DFT results

r2SCAN meta-GGA gives the point defect Ag<sub>Cu</sub> (next to 8 Cu) in Cu<sub>4</sub>Pd<sub>3</sub> [R-3] (1 out of 16) a unit-cell parameter a of 11.15 Å, a c lattice constant of 5.159 Å, a doped-site bond distance d<sub>avg</sub>, averaged over the 8 nearest neighbours of 2.635 Å and a ΔV/V (per-atom volumes) of 1.446 %.
TASK gives vanadium at the hafnium position (next to 2 S and 4 Se) in a sheet of ordered Hf<sub>0.4</sub>Zr<sub>0.6</sub>S<sub>1.4</sub>Se<sub>0.6</sub> (1 out of 4) an ionization potential of 6.29 eV.
vdW-DF2 gives PrRh2Si2 [I4/mmm, No. 139] a net magnetic moment μ of 0.45 Bohr magnetons per atom.
rev-vdW-DF2 predicts that a neutral As vacancy (site 3 of 7) in InGa4Al2As7 [R3m] (42-atom cell, from the pure elements) (remark: doubtful: it includes the strain energy of another functional's geometry) has a defect formation energy of 3.70 eV.
r²SCAN+SOC gives AgCdY<sub>10</sub> [I4/mmm] a D(E) averaged from about 0.4 eV below to about 0.4 eV above E<sub>F</sub> of 1.443 states/eV per atom and a mixing energy relative to Y<sub>5</sub>Ag and Y<sub>5</sub>Cd in the P4/mmm structure of 4.025 meV/atom.
GGA-PBEsol gives the neutral point defect V<sub>Se</sub> in a sheet of InSbSeTe<sub>2</sub> (pure-element reservoirs, 35-atom supercell) (remark: doubtful) a defect formation energy of 1.76 eV.
GGA-PBEsol gives Al<sub>4</sub>Co<sub>5</sub>NiTa<sub>2</sub> [I4/mmm] a volume of 12.1 Å3/atom.
DFT-LDA predicts that a neutral Zn vacancy (site 3 of 4) in Mg3ScZn8 [P3m1] (36-atom cell, from the pure elements) (remark: doubtful: it includes the strain energy of another functional's geometry) has a defect formation energy of 1.12 eV.
r2SCAN meta-GGA predicts that the (0 1 0) surface of Mo<sub>4</sub>NbW [Cmm2] (film 11.2 angstroms in thickness) has a surface energy per unit area of 2.99 J/m^2.
GGA-PBEsol gives the (11-20) surface of wurtzite CuH (film 5.7 angstroms in thickness) an extent of the slab's atomic coordinates along the surface normal of 4.662 Å and a shortest interatomic distance of 1.674 Å.
r2SCAN meta-GGA predicts that the neutral point defect V<sub>Y</sub> (5-fold site) in C<sub>2</sub>FeY<sub>2</sub> [C2/m] (supercell of 30 atoms) has a mean radial displacement of the defect's first coordination shell (positive outward) of 0.157 Å and a maximum host-atom displacement of 0.286 Å.
vdW-DF-cx gives the (1 0 0) surface of InPt<sub>5</sub> [C2/m] (film 9.2 angstroms in thickness) a vacuum work function of 5.46 eV.
DSH gives the neutral point defect Ti<sub>Ge</sub> in GeO<sub>4</sub>Ti [Cmmm] (supercell of 24 atoms) a calculated maximum bandgap in the neighbourhood of the Fermi energy of 4.068 eV and a calculated electronic gap between occupied and empty levels of 4.068 eV.
r2SCAN meta-GGA gives the (1 0 0) surface of AuNa<sub>2</sub>O<sub>2</sub>Rb [Pnnm] (film 11.2 angstroms in thickness) a calculated E<sub>g</sub>^dir of 1.765 eV.
r2SCAN meta-GGA predicts that the (1 0 0) surface of Ir<sub>2</sub>Si [Pnma] (film 10.5 angstroms in thickness) has an average nearest-neighbor distance ⟨d<sub>NN</sub>⟩ of 2.405 Å, an extent of the slab's atomic coordinates along the surface normal of 9.463 Å and a shortest interatomic distance of 2.306 Å.
HSE06 hybrid DFT predicts that a neutral Ti vacancy in ZnTiF6 [P-31c] (48-atom cell) has a calculated electronic gap between occupied and empty levels of 3.162 eV, a total magnetic moment per cell of 4 Bohr magnetons and a highest spin magnetic moment among all atomic sites of 0.874 Bohr magnetons.
HSE06 hybrid DFT predicts that ordered KAlSe<sub>0.5</sub>S<sub>1.5</sub> [P1] has a calculated VBM–CBM gap of 4.28 eV.
GGA-PBEsol gives La substituting for Y in Y2Pt3Cu [P63/mmc] (1 in 12) a D(E) averaged from about 0.4 eV below to about 0.4 eV above E<sub>F</sub> of 0.437 states/eV per atom.
HSE06 hybrid DFT gives the point defect Ag<sub>Hg</sub> in CdHgS<sub>3</sub>Zn [P2<sub>1</sub>] (1 out of 6) (remark: doubtful: it includes the strain energy of another functional's geometry) a ΔE<sub>sub</sub> of 1.53 eV.
HSE06 hybrid DFT predicts that the (1 1 0) surface of Al<sub>2</sub>NbNi [P4/mmm] (film 8.0 angstroms in thickness) has a calculated VBM–CBM gap of 0.00 eV.
WC predicts that the point defect P<sub>Sb</sub> in LaSSbZn [R-3m] (1 out of 8) (remark: doubtful: it includes the strain energy of another functional's geometry) has a ΔE<sub>sub</sub> of -0.20 eV.
OFR2 gives the point defect K<sub>Na</sub> in LiNaO<sub>2</sub>Zn [P3m1] (1 out of 9) a calculated maximum bandgap in the neighbourhood of the Fermi energy of 1.729 eV and a calculated electronic gap between occupied and empty levels of 1.729 eV.
HSE06 hybrid DFT predicts that Ag<sub>5</sub>In<sub>2</sub>Sn [Pmmm] has a formation energy per atom of -0.01 eV atom⁻¹.
HISS predicts that the (1 0 0) surface of AgAuZr<sub>2</sub> [I4/mmm] (film 6.3 angstroms in thickness) (remark: doubtful) has a D(E) averaged from about 0.2 eV below to about 0.2 eV above E<sub>F</sub> of 0.879 states/eV per atom.
GGA-PBEsol gives the point defect Se<sub>O</sub> (site 2 of 2) in AuO<sub>4</sub>P [C2/c] (12.5% Se-doped) a unit-cell parameter a of 7.333 Å, a unit cell dimension b of 7.165 Å, an average distance from the impurity site to its closest neighbour of 2.190 Å and a ΔV/V (per-atom volumes) of 13.36 %.
DFT-LDA gives CuNi<sub>2</sub>S<sub>4</sub>Te<sub>2</sub> [Cm] (remark: doubtful: it includes the strain energy of another functional's geometry) a mixing energy relative to Ni<sub>2</sub>CuTe<sub>6</sub> and Ni<sub>2</sub>CuS<sub>6</sub> in the C2/m structure of 36.25 meV/atom.
vdW-DF3-opt1 gives the (0 0 1) surface of AlCu<sub>2</sub> [I4<sub>1</sub>/amd] (film 22.2 angstroms in thickness) (remark: doubtful: it includes the strain energy of another functional's geometry) a surface energy per unit area of 1.63 J/m^2.
DFT-LDA gives the point defect Zn<sub>Cr</sub> in Cr<sub>3</sub>InMg<sub>2</sub>S<sub>8</sub> [R-3m] (1 out of 6) (remark: not the ground state) a calculated maximum bandgap in the neighbourhood of the Fermi energy of 0.468 eV and a calculated electronic gap between occupied and empty levels of 0.000 eV.
GGA-PBEsol predicts that CrMoN<sub>4</sub>Ti<sub>2</sub> [P3m1] has a unit-cell parameter a of 2.800 Å and a c lattice constant of 10.77 Å.
HSE06 hybrid DFT gives the (0 1 0) surface of Co<sub>3</sub>Mn<sub>2</sub>Si [Cmmm] (film 17.9 angstroms in thickness) a net magnetic moment μ of 1.73 Bohr magnetons per atom.
HSE06 hybrid DFT predicts that the (10-11) surface of Ag<sub>2</sub>Cu<sub>3</sub> [R-3m] (film 4.7 angstroms in thickness) has a vacuum work function of 4.24 eV.
HSE06 hybrid DFT predicts that the point defect Sc<sub>Ca</sub> in orthorhombic CaF<sub>2</sub> (1 out of 8) has a calculated maximum bandgap in the neighbourhood of the Fermi energy of 7.397 eV, a calculated electronic gap between occupied and empty levels of 2.319 eV, a total magnetic moment per cell of 1 Bohr magnetons and a highest spin magnetic moment among all atomic sites of 0.811 Bohr magnetons. Measurements on undoped CaF2 (Fm-3m) find a band gap of 11.8 eV (indirect).